First-principles data

Q: What does DFT-PBEsol give for a (100)-oriented surface of PdFeAs2Se2 (space group No. 4) (5.8 Å thick layer) (remark: doubtful)?
A: The conduction band minimum below the vacuum level is 4.60 eV.

Task: estimate the HSE06@PBE result for a freestanding sheet of gamma-gallium selenide (space group No. 160) (N = 2 layers).
Answer: conduction band minimum below the vacuum level 3.62 eV
Experimentally, GaSe (phase not stated) has an electron affinity of 3.35 eV.

Q: What does DFT-PBEsol give for NbVS4 (space group No. 65)?
A: The cell volume per atom is 18.2 Å^3/atom.

Q: What does DFT-PBEsol give for a neutral palladium monovacancy in SnPd2Li (space group No. 225) (32 atoms per supercell, pure elements as reference)?
A: The formation energy E_f is 0.94 eV.

Q: What does PBE+D3(BJ) give for a (11-20)-oriented surface of AlGaInAs3 (space group No. 156) (8.2 Å thick layer)?
A: The conduction band minimum below the vacuum level is 3.83 eV.

Task: estimate the LDA+U result for a calcium-for-yttrium substitution in YNbO4 (yttrium niobate) (space group No. 13) (site fraction 1/4) (remark: doubtful: the moment doesn't fit the electron count, so bands are partly filled on this k-mesh).
Answer: total spin magnetic moment of the cell 0.881 μ_B and largest on-site spin moment 0.065 μ_B

Q: What does RPBE give for the (100) surface of GaAl2SbAs2 (space group I-4m2) (6.3 Å film)?
A: The ionization potential (IP) is 4.68 eV.

Q: What does revPBE give for a (100)-oriented surface of VTaO5 (space group No. 31) (5.6 Å thick layer)?
A: The conduction band minimum below the vacuum level is 4.49 eV.

Task: estimate the rev-vdW-DF2 result for a (001)-oriented surface of PdSr2O3 (space group No. 71) (19.1 Å thick layer).
Answer: conduction band minimum below the vacuum level 2.87 eV

Q: What does DFT-PBEsol give for a (110)-oriented surface of CdTe (cadmium telluride) (9.2 Å thick layer)?
A: The conduction band minimum below the vacuum level is 3.86 eV.
As measured, CdTe (zinc blende, F-43m) has an electron affinity of 4.28 eV (300 K).

Q: What does DFT-PBEsol give for Si substituting for As (site 4 of 5) in InGa5PAs5 (space group P3m1) (1 in 15)?
A: The unit-cell parameter a is 4.017 Å, the c-axis lattice parameter is 19.79 Å, the average bond length at the dopant site (4 nearest neighbors) is 2.385 Å and the relative change in volume per atom is -0.314 %.

Q: What does r²SCAN+rVV10 give for a germanium-for-silicon substitution in orthorhombic nickel monosilicide (space group No. 62) (site fraction 1/16) (remark: doubtful: it includes the strain energy of another functional's geometry)?
A: The ΔE_sub is 0.50 eV.

Task: estimate the DFT-PBEsol result for a (100)-oriented surface of MgLi2 (space group No. 63) (12.2 Å thick layer).
Answer: E_vac − EF 3.44 eV

Task: estimate the DFT-PBE result for a nitrogen-for-oxygen substitution (site 2 of 2) in HfFe2ZnO6 (space group No. 146) (site fraction 1/24).
Answer: unit-cell parameter a 5.206 Å, c-axis lattice parameter 14.07 Å, average bond length at the dopant site (4 nearest neighbors) 2.034 Å and relative change in volume per atom -0.241 %

Task: estimate the PBEsol+D3 result for the (010) surface of MgCd3S2Se2 (space group Cm) (6.3 Å film).
Answer: conduction band minimum below the vacuum level 3.99 eV

Task: estimate the DFT-PBE result for Li6Sb2SeS5 (space group P1) (remark: doubtful).
Answer: CBM effective mass 0.78 m0